Calculated properties

According to PET-MAD corrected by r2SCAN+U, by classical dynamics, RbBaBiF6 (space group P3) has an Ea for F diffusion (perfect lattice, DFT-corrected MLIP-MD) of 2.31 eV, a log₁₀ F tracer diffusivity (or upper bound) in the defect-free crystal at 800 K from MD with a DFT-corrected potential of -8.34 cm²/s and a logarithm of the fluorine ion conductivity (or its upper limit) in the pristine crystal at 800 K of -3.26 log₁₀ of S/cm.